DFT results

C on Si's site near the interface of SiO2 on 4H-SiC(11-20), 6.8 Å into the 4H-SiC from interface 1, at a site bonded to 4 C | HSE06 (remark: one site in one model) | M_tot (spin) for charge state 0: 0.00 μ_B | closest-neighbor bond length of the C atom, to another C, charge state 0: 1.652 angstrom | IAO-based partial atomic charge on C at total charge 0: 0.09 e